Simulation summary

Calculations on Cd1 In1 Sb1 Se1 (R3m) with hybrid DFT (HSE06) yield a computed electronic band gap of 0.40 eV.